Calculated properties

Calculations on Hf2W3 in R-3m (on the lattice of Ti2W3) with DFT-HSE06 yield a density of electronic states g(E) within roughly 0.2 eV on either side of the Fermi level of 0.690 states/eV per atom.
With DFT-r2SCAN, we obtain for Ta3N in P-6m2 a volumetric mass density of 15.68 g/cm^3, an average nearest-neighbor distance of 2.396 angstrom, a length of lattice vector a of 2.922 angstrom, a unit cell dimension c of 7.975 angstrom and an avg. 1NN shell distance (Ta site) of 2.732 angstrom.
With SCAN, we obtain for tetragonal Al2SnSe (aluminum tin selenide) in I-42d, no. 122 a calculated E_g^dir of 1.298 eV.
Calculations on tetragonal MgSc2CSn in P4/mmm, no. 123 with DFT-HSE06 yield a calculated energy gap of 0.00 eV.
With PET-OMat-S (machine-learned potential), we obtain for monoclinic ordered NbW0.5Mo0.5C2 in Cm, no. 8 (remark: without LO-TO splitting) an ω_max(Γ) of 635 cm-1.
With DFT-HSE06, we obtain for HgGa4As4Te in R3m a calculated energy gap of 0.00 eV.
With DFT-PBEsol, we obtain for ZrIn3 in I4/mmm (+2.4% biaxial strain in the (001) plane) (remark: without LO-TO splitting) an ω_max(Γ) of 164 cm-1.
Calculations on orthorhombic intermetallic ReIr5 in Cmmm, no. 65 (under biaxial strain of +3% in the (001) plane, other dimensions fixed) with DFT-HSE06 yield a calculated energy gap of 0.00 eV.